Compound, Symmetry, System, Theory, p-projected spin magnetization within the atom's PAW sphere [electrons]
monoclinic HfO2, P21/c, "S on O's site next to interstitial Cu, charge +2, spin 1/2, on the O site with 3 Hf at a mean 2.08 Å, about C1 symmetry, nucleus: O with 1 Cu at 1.91 Å and 3 Hf at 2.16 to 2.20 Å, 1.91 Å from the atom with the most spin", HSE06 hybrid DFT, 0.091